Calculated properties

Formula & Space group & Case & Functional & Lowest zone-center optical phonon frequency (negative if imaginary) [cm⁻¹] \\
\hline
CdNaP & P6₃mc & - & GGA-PBEsol & 26.55 \\
ZnMnOS & P3m1 & under uniaxial strain of -0.75% in the [0001] direction & GGA-PBE & 76.07 \\
WNi2Al & Fm-3m & at 12 GPa & GGA-PBEsol & 177.1 \\
cubic BaTiO3 & Pm-3m & +0.75% shear strain between [110] and [001] & rigid-ion Morse (force field) & 189.5 \\